r2SCAN run on TlTe (C2/c), Cd substituting for Tl, 1 in 16 finished: lattice constant a = 14.77 angstrom, length of lattice vector b = 13.09 angstrom, unit cell dimension c = 6.212 angstrom, mean dopant-site bond length (CN = 10) = 3.506 angstrom, per-atom volume change ΔV/V0 = 0.954 %
r2SCAN run on Cd3ZnO4 (Pmn21), Au substituting for Cd (site 1 of 2), 1 in 12 finished: lattice constant a = 7.184 angstrom, length of lattice vector b = 6.013 angstrom, unit cell dimension c = 5.562 angstrom, mean dopant-site bond length (CN = 4) = 2.358 angstrom, per-atom volume change ΔV/V0 = -0.029 %
r2SCAN run on double perovskite strontium aluminum tantalate (No. 225), Lu on the Sr site, site fraction 1/8 finished: lattice constant a = 7.771 angstrom, per-atom volume change ΔV/V0 = -0.604 %
HSE06 run on YScO4 (No. 8) finished: lattice constant a = 6.683 angstrom, length of lattice vector b = 3.542 angstrom, unit cell dimension c = 5.943 angstrom, volumetric mass density = 4.697 g/cc, avg. NN distance rNN = 1.909 angstrom, conventional-cell β = 95.91 °
r2SCAN run on Y6GeTe3Se2 (No. 12), I on the Te site (site 1 of 2), site fraction 1/9 finished: lattice constant a = 7.288 angstrom, length of lattice vector b = 12.59 angstrom, unit cell dimension c = 7.487 angstrom, mean dopant-site bond length (CN = 6) = 3.259 angstrom, per-atom volume change ΔV/V0 = 0.385 %
HSE06 run on Li5NbO5 (C2/c) finished: lattice constant a = 5.650 angstrom, length of lattice vector b = 9.213 angstrom, unit cell dimension c = 8.946 angstrom
HSE06 run on Ga6Te4SeS, 2D form finished: lattice constant a = 3.976 angstrom, length of lattice vector b = 22.93 angstrom, vertical height h between the lowest and highest atoms = 5.521 angstrom
r2SCAN run on ordered LaNiGe0.5Si0.5 (No. 99), In on the Si site, site fraction 1/4 finished: lattice constant a = 4.267 angstrom, unit cell dimension c = 6.942 angstrom, mean dopant-site bond length (CN = 4) = 2.677 angstrom, per-atom volume change ΔV/V0 = 2.551 %
r2SCAN run on Ca2Y3S6 (No. 12), N on the S site (site 2 of 2), site fraction 1/18 finished: lattice constant a = 6.805 angstrom, length of lattice vector b = 11.77 angstrom, unit cell dimension c = 6.885 angstrom, mean dopant-site bond length (CN = 5) = 2.544 angstrom, per-atom volume change ΔV/V0 = -1.138 %
PBEsol run on dimagnesium silicide (No. 189), As on the Si site (site 2 of 2), site fraction 1/18 finished: lattice constant a = 7.004 angstrom, unit cell dimension c = 4.099 angstrom, mean dopant-site bond length (CN = 9) = 2.904 angstrom, per-atom volume change ΔV/V0 = 0.070 %
r2SCAN run on Al6BP7 (No. 160), Se on the P site (site 4 of 7), site fraction 1/21 finished: lattice constant a = 3.797 angstrom, unit cell dimension c = 65.45 angstrom, mean dopant-site bond length (CN = 4) = 2.498 angstrom, per-atom volume change ΔV/V0 = 0.387 %
r2SCAN run on 9R-BaRuO3 (R-3m), Sn substituting for Ru (site 2 of 2), 1 in 6 finished: lattice constant a = 5.790 angstrom, unit cell dimension c = 21.87 angstrom, mean dopant-site bond length (CN = 6) = 2.065 angstrom, per-atom volume change ΔV/V0 = 2.546 %